Q: What does HSE06 give for Fr2B12H12 (Fm-3, cubic)?
A: The calculated Eg (direct) is 6.22 eV, the calculated energy gap including spin-orbit interaction is 6.20 eV and the calculated spin-orbit-corrected direct band-gap energy is 6.20 eV.

Q: What does HSE06 give for Na5I4Br (I4/mmm, tetragonal)?
A: The calculated Eg (direct) is 4.77 eV, the calculated energy gap including spin-orbit interaction is 4.41 eV and the calculated spin-orbit-corrected direct band-gap energy is 4.41 eV.